Calculated properties

Task: estimate the r²SCAN with semicore states result for a Ga atom (bonded to 4 O at 1.82 to 1.86 Å) in amorphous InGaZnO4 generated with a cooling rate of 3 K/ps (defect-free, quenched sample 5) (remark: such values missed their lab check; a learned potential made the glass).
Answer: ⁷¹Ga QCC (C_Q) 6.4 MHz